Calculations on BaLaAuS3 in Cmcm with r2SCAN+rVV10 yield a ΔE(VB1–VB2) of 0.07 eV.
Calculations on La2Co3RhAs4 in P-4m2 with r2SCAN meta-GGA yield a G of 67.9 GPa, a Young's modulus (Y) of 174 GPa, a Poisson's ratio (μ) of 0.28, a crystal density of 8.30 g cm⁻³, a bulk modulus (K) of 130 GPa and an A^U of 0.21.
With r2SCAN meta-GGA, we obtain for Ru2TiGe in Fm-3m a number of electrons in occupied 4d states per Ru atom of 7.5, a Ru 4d-band center vs. VBM (occupied states) of -3.38 eV, a number of electrons in occupied 3d states per Ti atom of 2.8, a Ti 3d-band center vs. VBM (occupied states) of -3.33 eV, a number of electrons in occupied 4s states per Ge atom of 1.3 and a Ge 4s-band center vs. VBM (occupied states) of -10.63 eV.
Calculations on Mg3AgZn in Pmmn with r2SCAN meta-GGA yield an average Bader volume of Mg of 8.0 Å³, an average Bader volume of Ag of 38.7 Å³ and an average Bader volume of Zn of 35.1 Å³.
Calculations on TlZrTaO6 in P42nm with r2SCAN meta-GGA yield a principal EFG component Vzz at the Ta site of 12.8 ×10²¹ V/m², a tantalum electric field gradient (EFG) asymmetry parameter of 0.25, a magnitude of the Ta quadrupole coupling constant of 979 MHz and a maximum tantalum nuclear quadrupole resonance (NQR) frequency of 208 MHz.
Calculations on La2WC2 in P42/mnm with r2SCAN meta-GGA yield a principal EFG component Vzz at the La site of -17.9 ×10²¹ V/m², a lanthanum electric field gradient (EFG) asymmetry parameter of 0.46, a magnitude of the La quadrupole coupling constant of 89.0 MHz, a maximum lanthanum nuclear quadrupole resonance (NQR) frequency of 18.7 MHz, a principal EFG component Vzz at the W site of -22.6 ×10²¹ V/m² and a tungsten electric field gradient (EFG) asymmetry parameter of 0.56.
Calculations on ordered Hf0.5Ti1.5C in P-3m1 with r2SCAN meta-GGA yield an average Bader volume of Hf of 19.3 Å³, an average Bader volume of Ti of 12.7 Å³ and an average Bader volume of C of 13.6 Å³.
With r2SCAN+rVV10, we obtain for (C8H14N2)Cl2 in P-1 a band gap pressure coefficient of -149 meV/GPa, a theoretical hydrostatic deformation potential of the gap (dE_g/dlnV) of 1.92 eV, a theoretical hydrostatic deformation potential of the lowest direct gap (dE/d ln V) of 2.14 eV and a bulk modulus (K) of 12.9 GPa.
With r2SCAN meta-GGA, we obtain for CaYPtCu in Amm2 an average Bader volume of Ca of 14.3 Å³, an average Bader volume of Y of 17.3 Å³, an average Bader volume of Pt of 32.8 Å³ and an average Bader volume of Cu of 25.4 Å³.
Calculations on Ba2LaCu2CoO7 in Pmmm with r2SCAN+U yield a magnitude of the La quadrupole coupling constant of 58.5 MHz, a maximum lanthanum nuclear quadrupole resonance (NQR) frequency of 12.5 MHz, a principal EFG component Vzz at the Cu site of -9.93 ×10²¹ V/m², a copper electric field gradient (EFG) asymmetry parameter of 0.02, a magnitude of the Cu quadrupole coupling constant of 52.8 MHz and a maximum copper nuclear quadrupole resonance (NQR) frequency of 26.4 MHz.
Calculations on KPdHCl6 in P-1 with r2SCAN + SOC yield a valence-band spin splitting of 0.00 meV, a k-linear spin-splitting coefficient of the valence band of 0.00 eV Å, a SOC-induced conduction-band spin splitting of 0.00 meV and a coefficient α of the linear-in-k spin splitting in the conduction band of 0.00 eV Å.
Calculations on NbTcP in Pnma with r2SCAN meta-GGA yield a mean imaginary part of the interband dielectric function from 800 to 2500 nm of 46.